{"formula": "gaseous AlMe2(NHtBu)", "case": "name: (tert-butylamido)dimethylaluminium", "xc": "ωB97M-V//ωB97X-D3(BJ)", "remark": "the ion is at best metastable", "share of the extra electron's orbital in the relaxed anion that lies outside the free atoms' occupied shells [%]": 24, "root-mean-square radius of the extra electron's orbital in the relaxed anion [Å]": 2.9}